Simulation summary

Calculations on a (100) slab of TiSi (space group Cmmm) (d_slab = 5.5 Å) with vdW-DF-cx yield a density of states within about 0.2 eV of the Fermi level of 0.893 states/eV per atom. With LDA, we obtain for Ga3AlN4 (space group Cm) (remark: doubtful: it includes the strain energy of another functional's geometry) a formation energy of -1.05 eV per atom. Calculations on a (100) slab of Tl₂NiSnTe₄ (space group I4̄2m) (d_slab = 4.2 Å) with PBEsol yield a surface energy of 0.29 J/m². Calculations on I substituting for Se in Cd2Hg2SeTe3 (space group P3m1) (1 in 4) with LDA (remark: doubtful: the moment doesn't fit the electron count, so bands are partly filled on this k-mesh) yield a net spin moment of the cell of 0.556 μB and a largest spin moment on one atom of 0.043 μB.